Calculated properties

formula	case	functional	remark	calculated mean position of the majority-spin Pb s level in the band gap with respect to the valence band top [eV]	calculated bottom of the Pb s in-gap level in the majority-spin channel, referenced to the valence band maximum [eV]	calculated top of the spin-majority Pb s states within the gap relative to the valence band maximum [eV]	occupation of the Pb s level in the gap, majority spin [%]	Pb projection of the majority-spin Pb s-like in-gap band [%]
InP (space group F-43m) doped with 6.1×10²⁰ cm⁻³ Pb occupying 3.12% of the In sublattice	periodically repeated neutral impurity, at the pure host's r2SCAN+rVV10 lattice constants, SOC not included	TASK on r2SCAN geometries	not checked against measurements	1.16	0.95	1.22	98	28